DFT results

transition-state theory with Eckart tunneling on ωB97M-V//ωB97X-D3(BJ) run on the gas-phase protolysis TiCl3I + HI → TiCl2I2 + HCl (remark: this method missed its lab check on rates) finished: base-10 logarithm of the high-pressure-limit probability of reaction per collision at 100 °C = -14.2, base-10 logarithm of the high-pressure-limit probability of reaction per collision at 200 °C = -12.0, base-10 logarithm of the high-pressure-limit probability of reaction per collision at 300 °C = -10.5, base-10 logarithm of the high-pressure-limit probability of reaction per collision at 400 °C = -9.5
transition-state theory with Eckart tunneling on ωB97M-V//ωB97X-D3(BJ) run on the gas-phase protolysis MoO2(OH)Br + H2O → MoO2(OH)2 + HBr (remark: this method missed its lab check on rates) finished: base-10 logarithm of the high-pressure-limit probability of reaction per collision at 100 °C = -11.0, base-10 logarithm of the high-pressure-limit probability of reaction per collision at 200 °C = -9.7, base-10 logarithm of the high-pressure-limit probability of reaction per collision at 300 °C = -8.8, base-10 logarithm of the high-pressure-limit probability of reaction per collision at 400 °C = -8.1
transition-state theory with Eckart tunneling on ωB97M-V//ωB97X-D3(BJ) run on gas-phase abstraction reaction of Br atoms with Ga(C2H5)3 to give Ga(CH3CH)(C2H5)2 and HBr (remark: a lower saddle may exist; the pair may be trapped as a complex) finished: base-10 logarithm of the high-pressure-limit probability of reaction per collision at 100 °C = -4.4, base-10 logarithm of the high-pressure-limit probability of reaction per collision at 200 °C = -3.8, base-10 logarithm of the high-pressure-limit probability of reaction per collision at 300 °C = -3.3, base-10 logarithm of the high-pressure-limit probability of reaction per collision at 400 °C = -3.0
transition-state theory with Eckart tunneling on ωB97M-V//ωB97X-D3(BJ) run on the gas-phase abstraction Ni(tmeda)Cl2 + F → Ni(CH3N(CH2)CH2CH2N(CH3)CH3)Cl2 + HF, tmeda: tetramethylethylenediamine (remark: not checked against measurements; in ωB97M-V at 300 °C it's limited by collisions, so only an upper bound; spin-contaminated; part of the path wasn't followed, so the barrier may be higher; overstated, as the saddle lies below the reactants) finished: base-10 logarithm of the high-pressure-limit probability of reaction per collision at 100 °C = 0.0, base-10 logarithm of the high-pressure-limit probability of reaction per collision at 200 °C = 0.0, base-10 logarithm of the high-pressure-limit probability of reaction per collision at 300 °C = -0.1, base-10 logarithm of the high-pressure-limit probability of reaction per collision at 400 °C = -0.4